| Crystal | System | Method | Remark | Final-state energy on the reaction path, measured from the unreacted neutral dangling bond and isolated HCl [eV] |
|---|---|---|---|---|
| a Si dangling bond (backed by two O and one Ge) near the interface of SiO2 on Ge(001) | 1.1 Å into the amorphous SiO2 from interface 2, total charge 0, reaction: Si• + HCl → Si-Cl + H | LC-ωPBE | one path at one site in one model; the products have a lower arrangement; not checked against measurements | 0.56 |